1. tetragonal In1 Lu1 Sc1 Zn1 (I4/mmm, No. 139), -3% biaxial strain in the (110) plane: HISS+SOC calculated electronic band gap 0.00 eV
2. Ta3ZrN4 (P-6m2), on the lattice of Ta3NbN4: r2SCAN-L density of electronic states g(E) within roughly 0.2 eV on either side of the Fermi level 0.269 states/eV per atom
3. TiVMoTe6 (Cm): hybrid DFT (HSE06) (remark: doubtful: it includes the strain energy of another functional's geometry) energy relative to the composition-weighted average of V2MoTe6 and Ti2MoTe6 in their C2/m forms 3.998 meV per atom
4. Co2CuAl (Fm-3m), on the lattice of Rh2CuAl: r2SCAN+SOC net magnetic moment μ 0.64 μB/atom
5. orthorhombic zinc germanate (Zn2GeO4) (Pbam, No. 55): r2SCAN+rVV10 heat of formation -1.74 eV atom⁻¹
6. low-cristobalite AlPO4 (C2221): vdW-DF calculated electronic band gap 5.47 eV [observed: AlPO4 (phase not stated): optical gap = 8.1 eV]
7. tetragonal Ge1 Ta1 Ti1 (I4/mmm, No. 139): DFT (r2SCAN) V/N 17.0 Å^3/atom
8. tetragonal ordered Mg0.4Zn0.6O (I-4m2, No. 119), at 3 GPa: hybrid DFT (HSE06) calculated direct gap E_g,dir 3.182 eV [observed: Mg0.4Zn0.6O (alloy, wurtzite, P63mc): optical gap = 4.35 eV (film, 298 K, approximate, excitonic absorption edge, barrier layers, optical transmittance)]
9. tetragonal Cu2 Hg1 Pt8 Zn1 (I4/mmm, No. 139): MACE-MPA-0 (machine-learned potential) bulk modulus B 195 GPa
10. rhombohedral ordered In0.5Al0.5N (R-3m, No. 166), at 5 GPa: DFT (r2SCAN) length of lattice vector a 3.054 Å, unit-cell edge length c 15.18 Å, mass per unit volume 6.899 g cm⁻³, average nearest-neighbor distance ⟨d_NN⟩ 2.125 Å, shortest N–X distance (X in the first shell) 2.076 Å, distance from N to its farthest first-shell neighbor 2.274 Å
11. BaIrRhB2 (F222): MACE-MPA-0 (machine-learned potential) V/N 18.1 Å^3/atom
12. orthorhombic C1 Hf3 (Immm, No. 71), on the lattice of Ti3C: DFT (r2SCAN) lowest zone-center optical phonon frequency (negative if imaginary) 122.2 1/cm
13. tetragonal K1 Mg4 Sb3 (P4/mmm, No. 123): DFT (PBEsol) V/N 30.0 Å^3/atom
14. orthorhombic nickel germanide (Pnma, No. 62), +3% uniaxial strain along [010]: hybrid DFT (HSE06) density of electronic states g(E) within roughly 0.2 eV on either side of the Fermi level 0.193 states/eV per atom, uniaxial stress σ (positive in tension) 3.847 GPa
15. monoclinic Li1 N9 Na2 (C2/m, No. 12): sX-LDA calculated direct gap E_g,dir 4.923 eV
16. monoclinic As1 Cs1 Zn1 (C2/m, No. 12), at 2 GPa: DFT (PBEsol) (remark: doubtful) average high-frequency dielectric constant 8.030, directionally averaged long-wavelength refractive index 2.834